Computed values

CCSD(T)//ωB97X-D3(BJ) run on gas-phase abstraction reaction of H atoms with CrO2Cl2 to give CrO2Cl and HCl (remark: the same calculation in ωB97M-V missed its lab check on activation energies; its basis overbinds saddles with such heavy atoms, so the barrier is probably too low) finished: Δ‡H at 298 K (doublet PES, referenced to separated reactants) = 26.0 kJ/mol
r²SCAN+rVV10 run on phosphosilicate glass with one P to eight Si (modelled as Si32P4O74), reaction P-O + H2O → P-OH + H-O of one molecule with one P-O bond, at one 1.56 Å bond picked for a low transition state, with the attacked P bonded to 4 O, and the leaving O to 1 P and 1 Si at an angle of 153° to the bond (remark: the glass is a bond-switching model) finished: calculated Γ-point band gap of the cell before the molecule is introduced = 5.85 eV, calculated band gap Eg of the simulation cell (Γ point, pre-reactive complex) = 5.56 eV, calculated product-state energy gap of the cell at the Gamma point = 5.73 eV
B3LYP-D4/C-PCM run on aqueous oxidation of the Si-Si bond of SiH2(OH)-SiH2CH3 (a cluster model of carbon-doped silicon) by H2O2, 1 M etchant, +3 explicit H2O, multi-step oxidation (remark: this method missed its lab check) finished: Gibbs free energy rise ΔG (25 °C, between the two barrier-defining points of ωB97M-V) = 100.9 kJ/mol
LC-ωPBE-D3(BJ)/SMD//B3LYP-D4 run on H3PO4-promoted Si–N hydrolysis of the silicon nitride model cluster Si(NH2)3-NHSiF3 in water, microsolvated by 3 extra waters, 1 mol/L etchant, associative route, not the most favorable path found (remark: this method missed its lab check; ωB97M-V's Si-N barriers are far below those from measured etch rates) finished: largest free energy barrier at 25 °C measured from the reactants or any preceding minimum = 121.7 kJ/mol